First-principles data

compound & symmetry & system & theory & remark & result \\
\hline
MnAu5 & P-62m & at 3 GPa & HSE06 & without LO-TO splitting & ω_max(Γ) 172 cm-1 \\
Hf2TaVC4 & Cmmm & in the unit cell of Hf2TaNbC4 & PBEsol & - & DOS near E_F (about ±0.2 eV) 0.424 states/eV per atom \\